[r2SCAN+rVV10 on r2SCAN geometries] interstitially incorporated Rh in amorphous Ga2O3, charge +3, Fermi level at mid-gap, mean over cells' lowest sites (remark: not checked against measurements; a learned potential made the glass): solution energy (against bulk Rh) = 0.69 eV, solution energy (against a free Rh atom) = -5.10 eV
[r²SCAN] orthorhombic Si2N2O in Cmc21, Ni_Si defect, net spin 3 μB at charge -1 and 2 μB at charge -2: mass-weighted displacement ΔQ between the charge states (-1/-2) = 1.74 amu^½ Å, largest displacement of an atom between the charge states (-1/-2) = 0.26 Å
[optB88-vdW on rev-vdW-DF2 geometries] bare (100)-oriented TiN surface, ordered monolayer of the carboxylic acid C12H22O2 (R-COOH → RCOO* + ½ H2, R = undec-10-enyl), 4.48 molecules per nm², 2 per cell (remark: not checked against measurements; noisy by about 0.05 eV): work function of the uncoated surface = 3.19 eV
[LAK on r2SCAN geometries] amorphous mixed oxide of indium, gallium and zinc in the atomic proportions 10:1:1, O atom (bonded to 3 In and 1 Zn at 2.01 to 2.18 Å), defect-free, quenched sample 7 (remark: such values missed their lab check; a learned potential made the glass; the sign means little, as η is near 1): quadrupole coupling C_Q of ¹⁷O = 2.47 MHz
[r2SCAN+rVV10] cubic Mg3CdTe4 in P-43m, Bi_Mg defect, an ordered alloy: unpaired electrons (charge +1) = 0.0, unpaired electrons (charge 0) = 1, unpaired electrons (charge -1) = 0.0, local moment on the Bi atom (charge 0, in its PAW sphere) = 0.47 μB
[r²SCAN] interstitially incorporated Y in amorphous W4N, relaxed from the largest voids, mean over sites (remark: a learned potential made the glass): Bader charge of Y (at rest) = 1.60 e, Bader volume of Y (at rest) = 13.2 Å³, magnetic moment of Y (at rest) = 0 μB, distance from Y to its nearest atom (at rest) = 2.31 Å
[LAK on r2SCAN geometries] non-crystalline In-Zn oxide of metal composition In:Zn = 5:1, O atom (bonded to 3 In and 1 Zn; 3.30 Å from the defect) at an O vacancy (charge 0; the missing O was bonded to 3 In; nearest metals In at 2.3 Å, In at 2.3 Å, In at 2.4 Å, In at 2.8 Å and In at 3.2 Å) (remark: such values missed their lab check; a learned potential made the glass): quadrupole coupling C_Q of ¹⁷O = -2.64 MHz
[HSE06 on r2SCAN geometries] non-crystalline In-Zn oxide of metal composition In:Zn = 1:5, O atom (bonded to 4 Zn; 2.50 Å from the defect) at interstitial H (charge -1; as H on metal; nearest metals Zn at 1.7 Å, In at 1.9 Å, Zn at 2.7 Å, Zn at 2.8 Å and Zn at 3.0 Å) (remark: such values missed their lab check; a learned potential made the glass; usually not the lowest form at this charge; includes a lasting rearrangement of the glass): quadrupole coupling C_Q of ¹⁷O = -1.76 MHz
[r²SCAN] Y-doped (10-12)[1-210] symmetric tilt GB in hcp Ru, one solute atom per 0.69 nm² (remark: not checked against measurements): free-surface segregation energy from a substitutional site in bulk Ru (negative if bound) (solute left where the cleavage finds it) = -2.51 eV
[r2SCAN with half a core hole] non-crystalline Ga-Zn oxide of metal composition Ga:Zn = 5:1, O atom (of a hydroxyl; neighbours Ga at 2.06 Å (which has 6 O), Zn at 2.07 Å (4 O), Ga at 2.25 Å (5 O); H at 0.971 Å; 0.97 Å from the defect) at interstitial H (charge +1; as a hydroxyl; nearest metals Ga at 2.3 Å, Zn at 2.3 Å, Ga at 2.6 Å, Ga at 2.7 Å and Ga at 2.8 Å), 1 eV broadening, energy scale calibrated to ZnO's measured peak (remark: not checked against measurements; a learned potential made the glass; includes a lasting rearrangement of the glass): peak cross-section of the O K-edge absorption (1st of 3 peaks) = 1.26 Mb, peak cross-section of the O K-edge absorption (2nd of 3 peaks) = 1.12 Mb, peak cross-section of the O K-edge absorption (3rd of 3 peaks) = 1.10 Mb
[r2SCAN+rVV10] amorphous phase of Zr2Al2O7, reaction Zr-O + NH3 → Zr-NH2 + H-O of one molecule with one Zr-O bond, at one 2.02 Å bond picked as typical, with the attacked Zr bonded to 7 O, and the leaving O to 1 Al and 2 Zr at angles of 106° and 121° to the bond (remark: a learned potential made the glass; the attacked bond doesn't fully break): theoretical gap of the cell at Γ (at the transition state) = 4.04 eV, theoretical gap of the cell at Γ (in the product) = 4.06 eV
[r2SCAN+rVV10] otherwise hydrogen-terminated Si(001)-2×1 surface, reaction F* + H* → HF(g) (recombinative desorption) at facing atoms of two dimer rows (Si-F and Ge-H), 2.36 nm² cell (remark: so low a frequency is only rough): lower bound on the transition state's imaginary frequency = 162 cm-1
[PBE0-D3(BJ)//ωB97X-D3(BJ)] gas-phase dissociative ionization e⁻ + PdMe2(PMe3) → PdMe(PMe3)⁺ + CH3 + 2 e⁻ (remark: not checked against measurements): thermochemical threshold energy at 0 K = 7.70 eV
[r2SCAN+rVV10 on rescaled r2SCAN geometries] trigonal Ta2N in P-31m, boron trapped by the nitrogen vacancy, the lowest of the inequivalent N sites, B next to 6 Ta, including the vacancy's formation, B taken from B2H6 with release of H2, removed N referred to the pure element (remark: not checked against measurements): solution energy (without zero-point energy) = 1.45 eV, solution energy (with zero-point energy from r2SCAN) = 1.15 eV
[ωB97X-D3(BJ)] an intermediate of the gas-phase ligand exchange Rh(EtCp)(CO)2 + AlCl3 → RhCl(CO)2 + Al(EtCp)Cl2, singlet, with both the old and the new bonds: Rh-C distance (bond that the reaction breaks) = 2.40 Å, Rh-C Mayer bond order (bond that the reaction breaks) = 0.70, Al-Cl distance (bond that the reaction breaks) = 2.22 Å, Al-Cl Mayer bond order (bond that the reaction breaks) = 0.72, Rh-Cl distance (bond that the reaction forms) = 2.41 Å, Rh-Cl Mayer bond order (bond that the reaction forms) = 0.48
[r2SCAN ΔSCF] low-density amorphous InGaZnO4 (5.53 g/cm³), In atom (with a share of the trapped electrons; neighbours O at 2.12, 2.18, 2.25 and 2.41 Å; nearest metal In at 2.84 Å; 1.97 Å from the defect) at an O vacancy with one H 2.5 Å away (charge -1; as H on metal; the missing O was bonded to 4 In; the metals nearest to the vacant site are In at 1.9 Å, In at 2.0 Å, In at 2.5 Å, In at 2.7 Å and Ga at 3.6 Å) (remark: not checked against measurements; a learned potential made the glass; metals trap two of the electrons, and in HSE06 such forms are almost never as stable as charge +1; includes a lasting rearrangement of the glass; without the cell's charged background, about 0.2 eV higher per unit of positive charge): core-level In 3d binding-energy shift (relative to its element's mean in the defect-free film) = -0.31 eV